Compound  Space group  Case  Method  Result
monoclinic Zr2Te3Cl8  C2  -  HSE06+D3  enthalpy of formation -1.5 eV atom⁻¹
hexagonal BaMo3Te3  P6_3/m  compare: mixture  GGA-PBEsol  V_PBEsol 25.07 A^3/atom; E_f (PBEsol) -0.615 eV atom⁻¹